{"compound": "CMo2", "space_group": "Pbcn", "system": "interstitial In (In_i) diffusion, axes a < c < b", "method": "r2SCAN", "Bader charge of In (in the lowest state) [e]": 0.13, "magnetic moment of In (in the lowest state) [μB]": 0, "relaxation volume (in the lowest state) [Å³]": 20.1, "shortest In-Mo distance (in the lowest state) [Å]": 2.52, "shortest In-C distance (in the lowest state) [Å]": 2.59}
{"compound": "indium interstitial in amorphous Zr2Al2O7", "system": "charge state +1, averaged over the lowest-energy site in each cell", "method": "r2SCAN", "remark": "a learned potential made the glass", "Bader charge of In [e]": 0.95, "net spin moment [μB]": 0.0}
{"compound": "hydroxylated bixbyite In2O3(111), with 3.4 bridging OH per nm²", "system": "surface In atom (bonded to 5 O, and to N of the adsorbate; 1.6 Å below the adsorbate-free surface's top heavy atom) beside the adsorbed product of the step O-H* + SiH(NMe2)3 → O-SiH(NMe2)2* + HNMe2, coverage 0.56 per nm²", "method": "r²SCAN on r²SCAN+rVV10 geometries", "remark": "the product may have lower forms", "Bader charge of In (ground state) [e]": 1.89, "Bader charge of In (with the core hole, counting its charge) [e]": 2.29}
{"compound": "one In atom on defective free-standing monolayer 1H-MoS2 (a single V_S in the upper face) under 2% biaxial tension", "system": "in its adsorbed configuration, reached from the upper face", "method": "r²SCAN+rVV10", "Bader charge of In [e]": 0.52, "Hirshfeld moment of In [μB]": 0.03, "net spin moment [μB]": 1, "shortest In-S distance [Å]": 3.31, "shortest In-Mo distance [Å]": 3.39}